compound; space group; case; method; remark; result
one indium atom on an unsupported 1T-phase ZrS2 monolayer with one sulfur vacancy on the upper side; -; -; HSE06+rVV10 on r²SCAN+rVV10 geometries; "the same calculation in r2SCAN+rVV10 missed its lab check; a site away from the opening is lower"; "−ΔE_ads at the most stable site, relative to the free atom 2.38 eV; energy at the most stable site relative to an adatom on the pristine sheet 0.05 eV"
one potassium atom on an unsupported 1T-phase PtSe2 monolayer with one selenium vacancy on the upper side; -; -; r²SCAN+rVV10; this method missed its lab check; "−ΔE_ads at the most stable site, relative to the free atom 3.00 eV; energy at the most stable site relative to bulk K -2.08 eV; energy at the most stable site relative to an adatom on the pristine sheet -0.97 eV"
molybdenum; Im-3m; N-O interstitial pair, supercell: 108 sites, separation: 2.52 Å, shared host neighbors: 2, Mo neighbors: 6 for N, 4 for O; PBEsol on rescaled r²SCAN geometries; "not checked against measurements; the interaction reaches far, so further shells and periodic images may matter"; binding energy (positive for attraction) 0.525 eV
single Pt atom on unsupported pristine single-layer graphene at 4% equibiaxial tensile strain; -; -; rev-vdW-DF2 on r²SCAN+rVV10 geometries; the same calculation in r2SCAN+rVV10 missed its lab check; "−ΔE_ads at the most stable site, relative to the free atom 2.13 eV; ETS (through-sheet penetration, free atom = 0) 4.67 eV"
Ta single atom on defective free-standing 1H-WS2 monolayer with a four-atom vacancy (1 W + 3 neighbouring S) cut from the upper side; -; -; r²SCAN+rVV10; this method missed its lab check; "−ΔE_ads at the most stable site, relative to the free atom 10.14 eV; ETS (through-sheet penetration, free atom = 0) -9.20 eV; energy at the most stable site relative to bulk Ta -1.83 eV; energy of the penetration transition state referenced to bulk Ta -0.89 eV; energy at the most stable site relative to an adatom on the pristine sheet -7.78 eV; energy difference between the penetration transition state and an adatom on the pristine sheet, positive if the transition state is higher -6.84 eV"
Zn adatom on a free-standing 1T-PtS2 monolayer with a nearest-neighbour S divacancy across the layer, one vacancy in the top and one in the bottom face; -; -; HSE06+rVV10 on r²SCAN+rVV10 geometries; "the same calculation in r2SCAN+rVV10 missed its lab check; the empty opening is metastable"; "−ΔE_ads at the most stable site, relative to the free atom 1.97 eV; ETS (through-sheet penetration, free atom = 0) -1.00 eV; energy at the most stable site relative to an adatom on the pristine sheet -1.18 eV; energy difference between the penetration transition state and an adatom on the pristine sheet, positive if the transition state is higher -0.21 eV"
lone Cs atom on a substrate-free pristine 1H-WS2 single layer; -; -; rev-vdW-DF2 on r²SCAN+rVV10 geometries; the same calculation in r2SCAN+rVV10 missed its lab check; "−ΔE_ads at the most stable site, relative to the free atom 1.40 eV; ETS (through-sheet penetration, free atom = 0) 13.36 eV"
copper; Fm-3m; complex of two phosphorus atoms replacing two copper atoms, 108-site supercell, pair separation 3.71 Å, lattice-site separation 3.57 Å, 4 common host neighbors; PBEsol on rescaled r²SCAN geometries; the same calculation in r2SCAN missed its lab check on indium's pairs in Cu and Ag; binding energy (positive for attraction) 0.004 eV
Sn single atom + V_S(top) in free-standing 1H-MoS2 monolayer; -; -; r²SCAN+rVV10; this method missed its lab check; "−ΔE_ads at the most stable site, relative to the free atom 3.44 eV; ETS (through-sheet penetration, free atom = 0) 3.68 eV; energy at the most stable site relative to bulk Sn -0.05 eV; energy of the penetration transition state referenced to bulk Sn 7.08 eV; energy at the most stable site relative to an adatom on the pristine sheet -2.25 eV; energy difference between the penetration transition state and an adatom on the pristine sheet, positive if the transition state is higher 4.87 eV"
Pd single atom + V_S(top) + V_S(bottom), same column, in free-standing 1H-MoS2 monolayer; -; -; rev-vdW-DF2 on r²SCAN+rVV10 geometries; the same calculation in r2SCAN+rVV10 missed its lab check; "−ΔE_ads at the most stable site, relative to the free atom 3.98 eV; ETS (through-sheet penetration, free atom = 0) -0.25 eV; energy at the most stable site relative to an adatom on the pristine sheet -1.64 eV; energy difference between the penetration transition state and an adatom on the pristine sheet, positive if the transition state is higher 2.10 eV"
Sr single atom + V_S(top) in free-standing 1H-MoS2 monolayer; -; -; rev-vdW-DF2 on r²SCAN+rVV10 geometries; the same calculation in r2SCAN+rVV10 missed its lab check; "−ΔE_ads at the most stable site, relative to the free atom 3.69 eV; energy at the most stable site relative to an adatom on the pristine sheet -2.50 eV"
Na single atom + V_S(top) + V_S(bottom), same column, in free-standing 1H-MoS2 monolayer; -; -; r²SCAN+rVV10; this method missed its lab check; "−ΔE_ads at the most stable site, relative to the free atom 2.47 eV; ETS (through-sheet penetration, free atom = 0) 3.90 eV; energy at the most stable site relative to bulk Na -1.33 eV; energy of the penetration transition state referenced to bulk Na 5.03 eV; energy at the most stable site relative to an adatom on the pristine sheet -0.97 eV; energy difference between the penetration transition state and an adatom on the pristine sheet, positive if the transition state is higher 5.40 eV"
one Ga atom on free-standing graphene with a divacancy; -; -; RPBE on r²SCAN+rVV10 geometries; the same calculation in r2SCAN+rVV10 missed its lab check; "−ΔE_ads at the most stable site, relative to the free atom 2.91 eV; ETS (through-sheet penetration, free atom = 0) -0.93 eV; energy at the most stable site relative to an adatom on the pristine sheet -2.43 eV; energy difference between the penetration transition state and an adatom on the pristine sheet, positive if the transition state is higher -0.45 eV"
single Al adatom on suspended single-layer 1H-MoS2 containing one S vacancy in its upper face, at 4% biaxial tension; -; -; RPBE on r²SCAN+rVV10 geometries; the same calculation in r2SCAN+rVV10 missed its lab check; "−ΔE_ads at the most stable site, relative to the free atom 2.70 eV; ETS (through-sheet penetration, free atom = 0) -0.11 eV; energy at the most stable site relative to an adatom on the pristine sheet -1.12 eV; energy difference between the penetration transition state and an adatom on the pristine sheet, positive if the transition state is higher 1.48 eV"
lone Hf atom on a substrate-free pristine 1T-TiS2 single layer; -; -; r²SCAN+rVV10; "this method missed its lab check; a lower state that displaces an atom of the sheet isn't counted"; "−ΔE_ads at the most stable site, relative to the free atom 6.90 eV; energy at the most stable site relative to bulk Hf -0.21 eV"
one Ru atom on free-standing monolayer 1T-SnS2 with two S vacancies, one in each face and as close as they can be; -; -; RPBE on r²SCAN+rVV10 geometries; the same calculation in r2SCAN+rVV10 missed its lab check; "−ΔE_ads at the most stable site, relative to the free atom 5.31 eV; ETS (through-sheet penetration, free atom = 0) -3.90 eV; energy at the most stable site relative to an adatom on the pristine sheet -0.87 eV; energy difference between the penetration transition state and an adatom on the pristine sheet, positive if the transition state is higher 0.54 eV"
one Au atom on free-standing graphene with a six-atom hole (one ring) whose 6 rim atoms each carry one H; -; -; r²SCAN+rVV10; this method missed its lab check; "−ΔE_ads at the most stable site, relative to the free atom 0.90 eV; ETS (through-sheet penetration, free atom = 0) 0.64 eV; energy at the most stable site relative to bulk Au 2.92 eV; energy of the penetration transition state referenced to bulk Au 4.45 eV; energy at the most stable site relative to an adatom on the pristine sheet -0.39 eV; energy difference between the penetration transition state and an adatom on the pristine sheet, positive if the transition state is higher 1.14 eV"
Zr adatom (single atom) on defect-free freestanding graphene; -; -; rev-vdW-DF2 on r²SCAN+rVV10 geometries; the same calculation in r2SCAN+rVV10 missed its lab check; "−ΔE_ads at the most stable site, relative to the free atom 2.15 eV; ETS (through-sheet penetration, free atom = 0) 4.62 eV"
Na single atom on freestanding graphene with a one-hexagon pore whose 6 edge atoms are singly passivated by F; -; -; HSE06+rVV10 on r²SCAN+rVV10 geometries; the same calculation in r2SCAN+rVV10 missed its lab check; "−ΔE_ads at the most stable site, relative to the free atom 1.46 eV; ETS (through-sheet penetration, free atom = 0) -1.24 eV; energy at the most stable site relative to an adatom on the pristine sheet -0.67 eV; energy difference between the penetration transition state and an adatom on the pristine sheet, positive if the transition state is higher -0.44 eV"
one Re atom on free-standing monolayer h-BN with a four-atom hole (one N and its three neighbours); -; -; HSE06+rVV10 on r²SCAN+rVV10 geometries; "the same calculation in r2SCAN+rVV10 missed its lab check; a second code binds it more weakly"; −ΔE_ads at the most stable site, relative to the free atom 9.67 eV
one Pt atom on free-standing monolayer 1H-TaS2 with one Ta vacancy; -; -; r²SCAN+rVV10 on rev-vdW-DF2 geometries; "this method missed its lab check; noisy, as this method makes the sheet falsely magnetic"; "−ΔE_ads at the most stable site, relative to the free atom 9.17 eV; ETS (through-sheet penetration, free atom = 0) -8.85 eV; energy at the most stable site relative to an adatom on the pristine sheet -5.43 eV; energy difference between the penetration transition state and an adatom on the pristine sheet, positive if the transition state is higher -5.11 eV"
one Bi atom on free-standing pristine monolayer InSe; -; -; RPBE on r²SCAN+rVV10 geometries; the same calculation in r2SCAN+rVV10 missed its lab check; "−ΔE_ads at the most stable site, relative to the free atom -0.05 eV; ETS (through-sheet penetration, free atom = 0) 1.97 eV"
one Cu atom on free-standing graphene with a single C vacancy whose 3 rim atoms are replaced by N; -; -; rev-vdW-DF2 on r²SCAN+rVV10 geometries; the same calculation in r2SCAN+rVV10 missed its lab check; "−ΔE_ads at the most stable site, relative to the free atom 3.26 eV; ETS (through-sheet penetration, free atom = 0) -2.05 eV; energy at the most stable site relative to an adatom on the pristine sheet -2.87 eV; energy difference between the penetration transition state and an adatom on the pristine sheet, positive if the transition state is higher -1.67 eV"
one Sr atom on free-standing graphene with a divacancy; -; -; rev-vdW-DF2 on r²SCAN+rVV10 geometries; the same calculation in r2SCAN+rVV10 missed its lab check; "−ΔE_ads at the most stable site, relative to the free atom 2.79 eV; ETS (through-sheet penetration, free atom = 0) 1.83 eV; energy at the most stable site relative to an adatom on the pristine sheet -1.86 eV; energy difference between the penetration transition state and an adatom on the pristine sheet, positive if the transition state is higher 2.76 eV"
one Mn atom on free-standing graphene with a hexavacancy (one ring removed); -; -; rev-vdW-DF2 on r²SCAN+rVV10 geometries; the same calculation in r2SCAN+rVV10 missed its lab check; "−ΔE_ads at the most stable site, relative to the free atom 6.74 eV; energy at the most stable site relative to an adatom on the pristine sheet -6.54 eV"
single Li atom on unsupported 1H-phase WS2 monolayer with one W atom removed; -; -; HSE06+rVV10 on r²SCAN+rVV10 geometries; the same calculation in r2SCAN+rVV10 missed its lab check; "−ΔE_ads at the most stable site, relative to the free atom 4.59 eV; ETS (through-sheet penetration, free atom = 0) -3.85 eV; energy at the most stable site relative to an adatom on the pristine sheet -3.17 eV; energy difference between the penetration transition state and an adatom on the pristine sheet, positive if the transition state is higher -2.43 eV"
one Zn atom on free-standing monolayer h-BN with a 21.8° tilt boundary of pentagons and heptagons, with N-N bonds; -; -; RPBE on r²SCAN+rVV10 geometries; the same calculation in r2SCAN+rVV10 missed its lab check; "−ΔE_ads at the most stable site, relative to the free atom -0.12 eV; ETS (through-sheet penetration, free atom = 0) 3.27 eV; energy at the most stable site relative to an adatom on the pristine sheet 0.02 eV; energy difference between the penetration transition state and an adatom on the pristine sheet, positive if the transition state is higher 3.17 eV"
lone Cr atom on a substrate-free pristine 1T-PtSe2 single layer; -; -; HSE06+rVV10 on r²SCAN+rVV10 geometries; the same calculation in r2SCAN+rVV10 missed its lab check; −ΔE_ads at the most stable site, relative to the free atom 1.88 eV
one palladium atom on an unsupported 1T-phase SnS2 monolayer with one sulfur vacancy on the upper side; -; -; r²SCAN+rVV10; this method missed its lab check; "−ΔE_ads at the most stable site, relative to the free atom 4.73 eV; ETS (through-sheet penetration, free atom = 0) -3.20 eV; energy at the most stable site relative to bulk Pd -0.29 eV; energy of the penetration transition state referenced to bulk Pd 1.24 eV; energy at the most stable site relative to an adatom on the pristine sheet -1.14 eV; energy difference between the penetration transition state and an adatom on the pristine sheet, positive if the transition state is higher 0.39 eV"
one indium atom on a suspended hexagonal BN single layer containing a double vacancy; -; -; HSE06+rVV10 on r²SCAN+rVV10 geometries; the same calculation in r2SCAN+rVV10 missed its lab check; "−ΔE_ads at the most stable site, relative to the free atom 5.20 eV; ETS (through-sheet penetration, free atom = 0) -4.81 eV; energy at the most stable site relative to an adatom on the pristine sheet -4.89 eV; energy difference between the penetration transition state and an adatom on the pristine sheet, positive if the transition state is higher -4.51 eV"
iridium; Fm-3m; Ti_Ir–O_Ir pair (with O off-center), 1.87 Å pair in a 108-site cell, parent sites 2.72 Å apart, 2 host atoms common to both first shells, O–Ir coordination number 2; RPBE on rescaled r²SCAN geometries; "the same calculation in r2SCAN missed its lab check on indium's pairs in Cu and Ag; may include binding to the vacancy beside O; the interaction reaches far, so further shells and periodic images may matter"; binding energy (positive for attraction) 0.778 eV
one Ta atom on free-standing monolayer 1H-MoSe2 with a vacancy of one Mo and all its six Se neighbours; -; -; r²SCAN+rVV10; "this method missed its lab check; includes a lasting relaxation of the sheet; the empty opening is metastable"; "−ΔE_ads at the most stable site, relative to the free atom 9.83 eV; ETS (through-sheet penetration, free atom = 0) -8.83 eV; energy at the most stable site relative to bulk Ta -1.52 eV; energy of the penetration transition state referenced to bulk Ta -0.52 eV; energy at the most stable site relative to an adatom on the pristine sheet -7.31 eV; energy difference between the penetration transition state and an adatom on the pristine sheet, positive if the transition state is higher -6.31 eV"